Task: estimate the PBEsol result for monoclinic Fe2CuPtB4 (space group Pm).
Answer: mean distance from the Cu site to its 7 nearest neighbours 2.224 Å